Simulation summary

| crystal | system | method | remark | reaction energy (from the free gas and the empty glass, negative if favourable) [eV] |
|---|---|---|---|---|
| InGaZnO₄ (amorphous) | reaction Ga-O + H2 → Ga-H + H-O of one molecule with one Ga-O bond, at one 2.11 Å bond picked as typical, with the attacked Ga bonded to 5 O, and the leaving O to 1 Zn, 2 In and 1 Ga at angles of 98°, 110° and 139° to the bond | rev-vdW-DF2 on r2SCAN+rVV10 geometries | the same calculation in r2SCAN+rVV10 missed its lab check on reaction energies; a learned potential made the glass; other bonds change too; the search is unsure in glasses with a metal; reducing the cations instead may be far more favourable | 1.03 |